crystal & system & functional & remark & result \\
\hline
low quartz (SiO2) & (As_Si–N_O) defect complex, charge -1, spin 1/2, about C1 symmetry, nucleus: O with 1 Si at 1.60 Å and 1 As at 1.95 Å, 1.95 Å from the atom with the most spin & PBEsol on HSE06 geometries & this charge is never the stable one & isotropic ¹⁷O hyperfine coupling a -95.7 MHz; axial ¹⁷O hyperfine coupling b (A∥ = a + 2b) -36.0 MHz; net spin on the atom (in its Voronoi cell) 0.221 electrons \\
baddeleyite-type HfO2 & Co_Hf defect, charge -2, spin 3/2, about C1 symmetry, nucleus: O with 3 Hf at 2.09 to 2.20 Å and 1 Co at 2.27 Å, 2.27 Å from the atom with the most spin & r2SCAN on HSE06 geometries & in a test radical the isotropic part was over 25% off the all-electron value & isotropic ¹⁷O hyperfine coupling a -9.87 MHz; axial ¹⁷O hyperfine coupling b (A∥ = a + 2b) -2.66 MHz \\